DFT results

V_O–F pair near the Al2SiO5/GaN(0001) heterointerface, 0.8 Å into the amorphous Al2SiO5 from interface 1, the Ga face, (0001), of GaN against Al2SiO5 | hybrid DFT (HSE06) (remark: one site in one model; a lower structure may be missing; not checked against measurements) | F binding energy Eb (free-atom reference, EF at the GaN VBM, positive = bound): 3.64 eV | binding energy relative to an isolated F atom with the Fermi level at midgap of GaN (positive = bound): 5.25 eV
an O vacancy with added F near the interface of Al2O3 on GaN(0001), 4.8 Å into the amorphous Al2O3 from interface 1, the Ga face, (0001), of GaN against Al2O3 | hybrid DFT (HSE06) (remark: one site in one model; a lower state of another sort isn't counted; a lower structure may be missing; not checked against measurements) | F binding energy Eb (free-atom reference, EF at the GaN VBM, positive = bound): 4.77 eV | binding energy relative to an isolated F atom with the Fermi level at midgap of GaN (positive = bound): 6.37 eV
(V_O + F) near the interface of amorphous SiO2 with overlying orthorhombic Hf0.5Zr0.5O2(100), 1.9 Å into the amorphous SiO2 from interface 1 | DFT (r2SCAN) (remark: one site in one model; the defect moves or rebonds away from this site; a nearby site is lower; a lower state of another sort isn't counted; not checked against measurements) | binding energy (positive if bound) relative to a free F atom (Fermi level at the VBM of orthorhombic Hf0.5Zr0.5O2): 4.13 eV